{"compound": "TaCo₄Si₅", "space_group": "P4/mmm", "system": "with the lattice vectors of TaCo₄Al₅", "method": "HISS", "density of states within about 0.2 eV of the Fermi energy [states/eV per atom]": 0.194, "spin polarisation of the electronic states near the Fermi level [%]": 38.81, "largest on-site spin moment [μ_B]": 1.215}
{"compound": "V₅AuC₂", "space_group": "Immm", "method": "PBEsol", "density of states within about 0.2 eV of the Fermi energy [states/eV per atom]": 0.731}
{"compound": "L12 FePt₃", "space_group": "Pm3̄m", "lab value": "ordered moment 3.3 μB (Cu3Au type, for Fe, 0 K, saturation moment)", "method": "PBEsol+SOC", "remark": "not the ground state", "density of states within about 0.2 eV of the Fermi energy [states/eV per atom]": 1.149, "largest on-site spin moment [μ_B]": 3.168, "highest atom-resolved orbital moment mL in absolute value [μ_B]": 0.078}
{"compound": "CoB (cobalt monoboride)", "space_group": "Pnma", "system": "+4.5% shear deformation between [100] and [010]", "method": "rSCAN", "remark": "doubtful: the average over energy may be far from the value at the Fermi level itself, and can even change the other way", "density of states within about 0.2 eV of the Fermi energy [states/eV per atom]": 0.184}